With r²SCAN+U ΔSCF, scaled to measurement, we obtain for aluminate sodalite Sr₄Al₆O₁₂Se an estimated position of the lowest-energy 4f–5d absorption of trivalent cerium of 3.80 eV. With r²SCAN+rVV10, we obtain for the (0001) surface of In2Te (P-3m1) a surface energy γ of 0.46 J m⁻². With RPBE, we obtain for the Tb₃InS(201) surface (Pnma, #62) an Ead of N using RPBE of -2.76 eV. Calculations on Mg15SnSe8S8 (Fmm2) with r²SCANh yield a total magnetic moment per atom of 0.00 Bohr magnetons per atom.